r2SCAN gives Tm2RuB6 (Pbam) a bulk modulus of 218 GPa.
r2SCAN+rVV10 predicts that SrBi5O9 (P1) has a bulk modulus of 55 GPa.
r2SCAN predicts that MgGaAlS₄ (I4̄, no. 82) has a bulk modulus of 45 GPa.
r2SCAN predicts that SrCaAg (C2/m, no. 12) has a bulk modulus of 22 GPa.
r2SCAN+rVV10 gives SrSc₂Te₄ (Pnma, no. 62) a bulk modulus of 49 GPa.
r2SCAN predicts that Ti2Cr4Al3C3 (C2/c) has a bulk modulus of 157 GPa.
r2SCAN gives V₄Cr₃Ru (Pmmm, no. 47) a bulk modulus of 158 GPa.
r2SCAN+rVV10 gives CaSb₂Te₄ (R3̄m, no. 166) a bulk modulus of 32 GPa.
r2SCAN+rVV10 predicts that CuMnFeTe3 (P21/m) has a bulk modulus of 26 GPa.
r2SCAN+rVV10 gives C10H16N2S2 (C2/c) a bulk modulus of 14 GPa.
r2SCAN gives rock salt protactinium nitride a bulk modulus of 234 GPa.
r2SCAN gives Mg₇Rh₂Sn₂ (Immm, no. 71) a bulk modulus of 65 GPa.
r2SCAN predicts that SrYNi₂P₂ (P3̄m1, no. 164) has a bulk modulus of 105 GPa.
r2SCAN gives V₂Ru₅Rh (I4/mmm, no. 139) a bulk modulus of 298 GPa.
r2SCAN gives Tm₃Ni₆Si₂ (Im3̄m, no. 229) a bulk modulus of 137 GPa.
r2SCAN gives AuAs (P4₂/mmc, no. 131) a bulk modulus of 86 GPa.